compound; space group; functional; density of states within about 0.4 eV of the Fermi level [states/eV per atom]
NbSi4Ti; No. 12; WC; 0.421